Simulation summary

At the r2SCAN level, lanthanum and phosphorus co-doped tetragonal-phase Hf₀.₅Zr₀.₅O₂ (P42/nmc), at 9.38% and 9.38% of cation sites, respectively (cell and ions relaxed to zero stress, single Hf₁₃Zr₁₃La₃P₃O₆₄ SQS cell) (remark: not checked against measurements; the tetragonal cell is distorted, and is tetragonal only on average) shows a short lattice constant of the pseudocubic cell of 5.163 Å, a bpc (apc ≤ bpc ≤ cpc) of 5.163 Å and a largest of the three pseudocubic cell lengths of 5.236 Å.

According to r2SCAN, P42/nmc tetragonal Hf₀.₂₅Zr₀.₇₅O₂, Ba on 3.12% of cation sites, compensating O vacancies on 1.56% of O sites (cell and ions relaxed to zero stress, single Zr₂₄Hf₇BaO₆₃ SQS cell) (remark: not checked against measurements) has a short lattice constant of the pseudocubic cell of 5.115 Å, a bpc (apc ≤ bpc ≤ cpc) of 5.121 Å and a largest of the three pseudocubic cell lengths of 5.221 Å.

At the PBEsol level, (Sc, P):HfO₂, antipolar orthorhombic Pbca, Sc/(all cations) = 3.12%, P/(all cations) = 3.12% (cell and ions relaxed to zero stress, single Hf₃₀ScPO₆₄ SQS cell) (remark: not checked against measurements) shows a short lattice constant of the pseudocubic cell of 4.988 Å, a bpc (apc ≤ bpc ≤ cpc) of 5.061 Å and a largest of the three pseudocubic cell lengths of 5.227 Å.

At the HSE06 level, tetragonal (P42/nmc) ZrO2 with Sc on 6.25% of the cation sites and Cl on 3.12% of the anion sites (stress-free, one quasi-random Zr30Sc2O62Cl2 cell) (remark: not checked against measurements; the tetragonal cell is distorted, and is tetragonal only on average) shows a short lattice constant of the pseudocubic cell of 5.120 Å, a bpc (apc ≤ bpc ≤ cpc) of 5.132 Å and a largest of the three pseudocubic cell lengths of 5.294 Å.

According to r2SCAN, Sc:Hf₀.₂₅Zr₀.₇₅O₂ in the antipolar Pbca phase, 6.25 cation% Sc, with compensating V_O on 1.56% of O sites (cell and ions relaxed to zero stress, single Zr₂₃Hf₇Sc₂O₆₃ SQS cell) (remark: not checked against measurements) has a short lattice constant of the pseudocubic cell of 5.037 Å, a bpc (apc ≤ bpc ≤ cpc) of 5.100 Å and a largest of the three pseudocubic cell lengths of 5.252 Å.

At the LDA level, the nonpolar Pbcn phase of HfO₂ with 3.12% cation-site Sc and 1.56% anion-site H substitution (cell and ions relaxed to zero stress, single Hf₃₁ScO₆₃H SQS cell) (remark: not checked against measurements) shows a short lattice constant of the pseudocubic cell of 4.884 Å, a bpc (apc ≤ bpc ≤ cpc) of 5.146 Å and a largest of the three pseudocubic cell lengths of 5.637 Å.

According to r2SCAN, t-phase (P42/nmc) ZrO₂ with Sr dopants on 3.12% of cation sites and both compensating (1.56%) and uncompensated (1.56%) vacancies on the O sublattice (cell and ions relaxed to zero stress, single Zr₃₁SrO₆₂ SQS cell) (remark: not checked against measurements) has a short lattice constant of the pseudocubic cell of 5.111 Å, a bpc (apc ≤ bpc ≤ cpc) of 5.111 Å and a largest of the three pseudocubic cell lengths of 5.214 Å.

According to HSE06, tetragonal (P42/nmc) Hf0.75Zr0.25O2 with Gd on 12.5% of the cation sites and compensating vacancies on 3.12% of the O sites (stress-free, one quasi-random Hf21Zr7Gd4O62 cell) (remark: not checked against measurements; the tetragonal cell is distorted, and is tetragonal only on average; nearer to cubic than to tetragonal) has a short lattice constant of the pseudocubic cell of 5.124 Å, a bpc (apc ≤ bpc ≤ cpc) of 5.138 Å and a largest of the three pseudocubic cell lengths of 5.181 Å.

According to r2SCAN, antipolar orthorhombic Pbca Hf₀.₇₅Zr₀.₂₅O₂ with a germanium cation fraction of 6.25% (cell and ions relaxed to zero stress, single Hf₂₃Zr₇Ge₂O₆₄ SQS cell) (remark: not checked against measurements) has a short lattice constant of the pseudocubic cell of 5.009 Å, a bpc (apc ≤ bpc ≤ cpc) of 5.056 Å and a largest of the three pseudocubic cell lengths of 5.207 Å.

At the HSE06 level, monoclinic (P21/c) ZrO2 with Ba on 6.25% of the cation sites and Nb on 12.5% of the cation sites (stress-free, one quasi-random Zr26Nb4Ba2O64 cell) (remark: not checked against measurements; the monoclinic phase is strongly distorted) shows a short lattice constant of the pseudocubic cell of 5.167 Å, a bpc (apc ≤ bpc ≤ cpc) of 5.214 Å and a largest of the three pseudocubic cell lengths of 5.437 Å.

At the LDA level, polar orthorhombic (Pca21) ZrO2 with Sn on 6.25% of the cation sites (clamped to the polar phase's (001) plane at +2% biaxial strain, in its own lowest orientation, one quasi-random Zr30Sn2O64 cell) (remark: not checked against measurements) shows a short lattice constant of the pseudocubic cell of 4.950 Å, a bpc (apc ≤ bpc ≤ cpc) of 5.114 Å and a largest of the three pseudocubic cell lengths of 5.321 Å.

According to r2SCAN, polar orthorhombic (Pca21) HfO2 with La on 6.25% of the cation sites and compensating vacancies on 1.56% of the O sites (clamped to the polar phase's (111) plane at -1% biaxial strain, in its own lowest orientation, one quasi-random Hf30La2O63 cell) (remark: not checked against measurements) has a short lattice constant of the pseudocubic cell of 5.040 Å, a bpc (apc ≤ bpc ≤ cpc) of 5.098 Å and a largest of the three pseudocubic cell lengths of 5.254 Å.

According to r2SCAN+rVV10, barium-doped HfO₂ in the polar Pca2_1 phase, Ba on 6.25% of cation sites with compensating V_O on 3.12% of O sites (lattice-matched to the polar phase's (001) plane under -2% biaxial strain, own minimum-energy orientation, cation disorder from a single Hf₃₀Ba₂O₆₂ SQS) (remark: not checked against measurements) has a short lattice constant of the pseudocubic cell of 4.913 Å, a bpc (apc ≤ bpc ≤ cpc) of 5.173 Å and a largest of the three pseudocubic cell lengths of 5.297 Å.

At the HSE06 level, scandium and vanadium co-doped tetragonal-phase Hf₀.₅Zr₀.₅O₂ (P42/nmc), at 9.38% and 9.38% of cation sites, respectively (cell and ions relaxed to zero stress, single Hf₁₃Zr₁₃Sc₃V₃O₆₄ SQS cell) (remark: not checked against measurements; the tetragonal cell is distorted, and is tetragonal only on average) shows a short lattice constant of the pseudocubic cell of 5.032 Å, a bpc (apc ≤ bpc ≤ cpc) of 5.089 Å and a largest of the three pseudocubic cell lengths of 5.210 Å.

At the r2SCAN+rVV10 level, polar orthorhombic (Pca21) ZrO2 with Sr on 6.25% of the cation sites and compensating vacancies on 3.12% of the O sites (clamped to the polar phase's (111) plane at +2% biaxial strain, in its own lowest orientation, one quasi-random Zr30Sr2O62 cell) (remark: not checked against measurements; the best-oriented polar phase is strongly distorted) shows a short lattice constant of the pseudocubic cell of 5.130 Å, a bpc (apc ≤ bpc ≤ cpc) of 5.160 Å and a largest of the three pseudocubic cell lengths of 5.284 Å.

At the r2SCAN level, (Ba, Ta):ZrO₂, antipolar orthorhombic Pbca, Ba/(all cations) = 6.25%, Ta/(all cations) = 12.5% (cell and ions relaxed to zero stress, single Zr₂₆Ta₄Ba₂O₆₄ SQS cell) (remark: not checked against measurements) shows a short lattice constant of the pseudocubic cell of 5.076 Å, a bpc (apc ≤ bpc ≤ cpc) of 5.130 Å and a largest of the three pseudocubic cell lengths of 5.298 Å.

At the r2SCAN+rVV10 level, P42/nmc Hf₀.₅Zr₀.₅O₂ with Se replacing 6.25% of the anions (cell and ions relaxed to zero stress, single Hf₁₆Zr₁₆O₆₀Se₄ SQS cell) (remark: not checked against measurements; the tetragonal cell is distorted, and is tetragonal only on average) shows a short lattice constant of the pseudocubic cell of 5.148 Å, a bpc (apc ≤ bpc ≤ cpc) of 5.187 Å and a largest of the three pseudocubic cell lengths of 5.367 Å.

At the r2SCAN+rVV10 level, non-polar orthorhombic (Pbcn) Hf0.5Zr0.5O2 with Sn on 6.25% of the cation sites (clamped to the polar phase's (111) plane at +2% biaxial strain, in its own lowest orientation, one quasi-random Hf15Zr15Sn2O64 cell) (remark: not checked against measurements) shows a short lattice constant of the pseudocubic cell of 5.020 Å, a bpc (apc ≤ bpc ≤ cpc) of 5.187 Å and a largest of the three pseudocubic cell lengths of 5.534 Å.

According to r2SCAN+rVV10, non-polar orthorhombic (Pbcn) HfO2 with Ba on 6.25% of the cation sites and Mo on 6.25% of the cation sites (stress-free, one quasi-random Hf28Ba2Mo2O64 cell) (remark: not checked against measurements) has a short lattice constant of the pseudocubic cell of 4.987 Å, a bpc (apc ≤ bpc ≤ cpc) of 5.170 Å and a largest of the three pseudocubic cell lengths of 5.658 Å.

At the LDA level, antipolar orthorhombic Pbca ZrO₂ with a titanium cation fraction of 12.5% (lattice-matched to the polar phase's (111) plane under +2% biaxial strain, own minimum-energy orientation, cation disorder from a single Zr₂₈Ti₄O₆₄ SQS) (remark: not checked against measurements) shows a short lattice constant of the pseudocubic cell of 4.990 Å, a bpc (apc ≤ bpc ≤ cpc) of 5.033 Å and a largest of the three pseudocubic cell lengths of 5.222 Å.

At the r2SCAN level, tetragonal (P42/nmc) Hf0.75Zr0.25O2 with Ge on 3.12% of the cation sites (stress-free, one quasi-random Hf23Zr8GeO64 cell) (remark: not checked against measurements) shows a short lattice constant of the pseudocubic cell of 5.062 Å, a bpc (apc ≤ bpc ≤ cpc) of 5.062 Å and a largest of the three pseudocubic cell lengths of 5.211 Å.

At the LDA level, magnesium-doped Hf₀.₅Zr₀.₅O₂ in the polar Pca2_1 phase, Mg on 3.12% of cation sites with compensating V_O on 1.56% of O sites (lattice-matched to the polar phase's (001) plane under +1% biaxial strain, own minimum-energy orientation, cation disorder from a single Zr₁₆Hf₁₅MgO₆₃ SQS) (remark: not checked against measurements) shows a short lattice constant of the pseudocubic cell of 4.969 Å, a bpc (apc ≤ bpc ≤ cpc) of 5.046 Å and a largest of the three pseudocubic cell lengths of 5.240 Å.

At the HSE06 level, La/W co-substituted Hf₀.₅Zr₀.₅O₂ (monoclinic, P21/c) with cation fractions of 6.25% and 3.12%, respectively (cell and ions relaxed to zero stress, single Zr₁₅Hf₁₄La₂WO₆₄ SQS cell) (remark: not checked against measurements) shows a short lattice constant of the pseudocubic cell of 5.179 Å, a bpc (apc ≤ bpc ≤ cpc) of 5.203 Å and a largest of the three pseudocubic cell lengths of 5.367 Å.

At the PBEsol level, O-deficient antipolar orthorhombic (Pbca) Hf₀.₅Zr₀.₅O₂ with 3.12% of the O sites vacant, uncompensated (lattice-matched to the polar phase's (001) plane under -2% biaxial strain, own minimum-energy orientation, cation disorder from a single Hf₁₆Zr₁₆O₆₂ SQS) (remark: not checked against measurements) shows a short lattice constant of the pseudocubic cell of 4.935 Å, a bpc (apc ≤ bpc ≤ cpc) of 5.134 Å and a largest of the three pseudocubic cell lengths of 5.232 Å.